Calculated properties

With r²SCAN, we obtain for tetragonal Mg3Pt12Ge [P4/mmm, #123] a real permittivity ε′ at 633 nm of -2.4 and an ε″(633 nm) of 38.

With r²SCAN, we obtain for orthorhombic Y2AgSi3 [Fmmm, #69] an average Bader charge of Y of 1.66 e, an average Bader charge of Ag of -1.07 e and an average Bader charge of Si of -0.75 e.

With r2SCAN+rVV10, we obtain for orthorhombic RaYCuSe3 [Cmcm, #63] a magnitude of C_Q(Cu) of 5.10 MHz and a highest Cu NQR frequency of 2.60 MHz.

Calculations on tetragonal Ba2In4Ga3Sn [P-4m2, #115] with r²SCAN yield a N_5d(E_F) of Ba in states/(eV·Ba atom) of 0.17, a N_5s(E_F) of In in states/(eV·In atom) of 0.046, a N_5p(E_F) of In in states/(eV·In atom) of 0.17, a N_4s(E_F) of Ga in states/(eV·Ga atom) of 0.035, a N_4p(E_F) of Ga in states/(eV·Ga atom) of 0.22 and a N_5s(E_F) of Sn in states/(eV·Sn atom) of 0.082.

Calculations on tetragonal Mo4Zn5 [I4/mmm, #139] with r²SCAN yield a calculated electronic band gap of 0.00 eV.

With HSE06, we obtain for RaGe6N8 [Imm2] a calculated electronic band gap of 4.22 eV.

Calculations on orthorhombic ScHf5Fe6 [Immm, #71] with r²SCAN yield an occupation n_3d per Sc atom of 1.9, a centre of gravity of the occupied Sc 3d states with respect to the Fermi energy of -1.88 eV, an occupation n_5d per Hf atom of 3.2, a centre of gravity of the occupied Hf 5d states with respect to the Fermi energy of -2.33 eV, an occupation n_3d per Fe atom of 7.0 and a centre of gravity of the occupied Fe 3d states with respect to the Fermi energy of -1.50 eV.

Calculations on monoclinic SrMnCl6 [C2/c, #15] with r2SCAN+U+rVV10 yield an electron effective mass along the b axis of 1.4 m_0, an electron m* (∥ c) of 1.5 m_0 and an effective mass of electrons normal to the (100) plane of 9.3 m_0.

Calculations on C3H10I3NO3Pb [C2] with r2SCAN+rVV10 yield an occupation n_6p per Pb atom of 1.6, a band center ε_6p − E_VBM of occupied Pb states of -3.12 eV, an occupation n_2p per C atom of 2.5, a band center ε_2p − E_VBM of occupied C states of -5.77 eV, an occupation n_2p per O atom of 4.7 and a band center ε_2p − E_VBM of occupied O states of -5.04 eV.

Calculations on orthorhombic RbLuBeS3 [Cmcm, #63] with r²SCAN yield a d_NN(Be–S) of 2.08 Å, a d_NN(Lu–S) of 2.65 Å and a d_NN(Rb–S) of 3.38 Å.

Calculations on triclinic KMoF4 [P-1, #2] with r2SCAN+U yield an electric field gradient V_zz at K of 2.22 ×10²¹ V/m², an EFG asymmetry parameter η at the K site of 0.26, a magnitude of C_Q(K) of 3.23 MHz and a highest K NQR frequency of 1.63 MHz.

Calculations on monoclinic Pb3(AsO4)2 [P2_1/c, #14] with r²SCAN yield a second-order elastic constant C44 of 29.1 GPa, a second-order elastic constant C55 of 21.6 GPa, a second-order elastic constant C66 of 28.7 GPa, a second-order elastic constant C15 of 11.9 GPa, a second-order elastic constant C25 of -2.3 GPa and a second-order elastic constant C35 of -3.9 GPa.

Calculations on triclinic Hg2RuBr8 [P-1, #2] with r2SCAN+rVV10 shifted to the HSE06 gap yield a refractive index in the long-wavelength limit of 2.58, an ε_inf of 6.68, a n at 589 nm of 2.01, a static electronic birefringence of 0.367, a birefringence (λ = 589 nm) of 1.196 and an energy at which direct absorption first reaches 1 per micrometre of 1.30 eV.

With r²SCAN, we obtain for tetragonal Pd5Zn2In [I4/mmm, #139] a d_NN(Pd–Zn) of 2.59 Å, a d_NN(Pd–In) of 2.83 Å and a nearest-neighbour spacing d(Pd–Pd) of 2.83 Å.

Calculations on monoclinic Sc2HfTiAs4 [P2/m, #10] with r²SCAN yield a N_3d(E_F) of Sc in states/(eV·Sc atom) of 0.27, a N_5d(E_F) of Hf in states/(eV·Hf atom) of 0.39, a N_3d(E_F) of Ti in states/(eV·Ti atom) of 1.42, a N_4s(E_F) of As in states/(eV·As atom) of 0.004 and a N_4p(E_F) of As in states/(eV·As atom) of 0.077.

Calculations on HfV3Ga2N2 [P3m1] with r²SCAN yield a modulus of elasticity in shear of 107 GPa, an E-modulus of 262 GPa, a Poisson ratio (ν) of 0.22, a D_calc of 8.18 g/cm^3, a bulk modulus B of 157 GPa and a universal anisotropy factor A_U of 0.23.